isolated AlN(11-20) slab of 10 cation planes built from the P6_3mc wurtzite phase, with 3 H2O taken up on each face per 27 Å² cell
functional: r²SCAN+rVV10
remark: not checked against measurements
mean bond length of NH bound to 3 cations (inside the film): 1.88 Å
mean Bader charge of NH bound to 3 cations (inside the film): -1.63 e

unsupported 5-cation-layer ZrO2 (101) slab cleaved from the tetragonal P42/nmc phase, indexed on a 3.6 × 3.6 × 5.2 Å cell, with 2 × (O replaced by NH) on each face per 45 Å² cell
functional: r²SCAN+rVV10
remark: not checked against measurements
mean surface M–(μ_3-NH) distance: 2.33 Å
Bader group charge averaged over surface NH species with 3-fold cation coordination: -1.24 e
mean cation–O bond length for 3-coordinate O at the surface: 2.21 Å
average q_Bader of surface O bound to 3 cations: -1.35 e
mean cation–O bond length for 4-coordinate O at the surface: 2.22 Å
average q_Bader of surface O bound to 4 cations: -1.34 e

freestanding (011)-oriented monoclinic HfO2 (P21/c) thin film with a thickness of 8 cation layers, with 3 × (O replaced by NH) on each face per 37 Å² cell
functional: r²SCAN+rVV10
remark: not checked against measurements
mean surface M–(μ_3-NH) distance: 2.29 Å
Bader group charge averaged over surface NH species with 3-fold cation coordination: -1.25 e
mean surface M–(μ_2-NH2) distance: 2.30 Å
Bader group charge averaged over surface NH2 species with 2-fold cation coordination: -0.62 e
mean cation–O bond length for 3-coordinate O at the surface: 2.11 Å
average q_Bader of surface O bound to 3 cations: -1.33 e